| compound | space group | system | theory | resistivity from phonons at 300 K (in the basal plane) [μΩ cm] | resistivity from phonons at 300 K (along c) [μΩ cm] | electron-phonon coupling constant λ | electrons' mean free path at 300 K [nm] |
|---|---|---|---|---|---|---|---|
| AgTi | P-6m2, No. 187 | (3,3) superlattice | DFT-r2SCAN | 53.18 | 211.9 | 0.594 | 3.368 |